First-principles data

A Mo dopant on a Ta site (Mo_{Ta}) in O6Ta2V (P4_2/mnm) (1 of 8 replaced) was studied in r²SCAN (remark: not the ground state), where its total spin magnetic moment of the cell equals 11 μB and its maximum spin magnetic moment on a single atom equals 2.094 μB. Neutral interstitial As (As_{i}) in AsSU (P4/nmm) (supercell of 24 atoms) was studied in HISS, where its total spin magnetic moment of the cell equals 16.77 μB and its maximum spin magnetic moment on a single atom equals 2.390 μB. Neutral interstitial Bi (Bi_{i}) in BaBiO6Rh (P312) (supercell of 27 atoms) was studied in r²SCAN, where its total spin magnetic moment of the cell equals 1 μB and its maximum spin magnetic moment on a single atom equals 0.203 μB. A Nb dopant on a Sn site (Nb_{Sn}) in stannite-type copper zinc tin sulphide (1 of 4 replaced) was studied in r²SCAN, where its total spin magnetic moment of the cell equals 0.999 μB and its maximum spin magnetic moment on a single atom equals 0.663 μB. A neutral Cu interstitial in ScPbIO6 (P312) (27-atom cell) was studied in SOGGA, where its total spin magnetic moment of the cell equals 1 μB and its maximum spin magnetic moment on a single atom equals 0.387 μB. Within M05-2X, neutral antisite vanadium on the La sublattice in La2O6VZn (R-3) (supercell of 30 atoms) is found to have a total spin magnetic moment of the cell of 5 μB and a maximum spin magnetic moment on a single atom of 1.874 μB. P substituting for O (3-fold site) in Zr3GeO8 (Fmm2) (1 in 16) was studied in DFT-LDA, where its total spin magnetic moment of the cell equals 1 μB and its maximum spin magnetic moment on a single atom equals 0.568 μB. Within TM, a Fe dopant on a Sn site (Fe_{Sn}) (3-fold site) in Sn3O4 (tritin tetraoxide) (P2_1/c) (1 of 12 replaced) is found to have a total spin magnetic moment of the cell of 4 μB and a maximum spin magnetic moment on a single atom of 3.453 μB.